Calculated properties

Crystal & Space group & System & Method & ΔH$_{f}$ [eV per atom] \\
\hline
Bi$_{3}$LiO$_{4}$I$_{2}$ & Amm2 & - & r²SCAN & -1.32 \\
ordered ScBr$_{2.5}$Cl$_{0.5}$ & Cm & - & r2SCAN+D4 & -2.05 \\
GaCu$_{2}$Ba & R$\bar{3}$m & - & r²SCAN & -0.25 \\
Ag$_{4}$Yb & I4/m & - & PBE & -0.18 \\
SbO$_{2}$H & Cmc2$_{1}$ & - & r2SCAN+D4 & -1.12 \\
Sr5Mg13N12 & P-62m & no spin & r2SCAN+rVV10 & -0.86 \\
IrTcHf$_{2}$ & Fm$\bar{3}$m & - & r²SCAN & -0.93 \\
YNiSb & F-43m & - & r2SCAN+rVV10 & -1.00 \\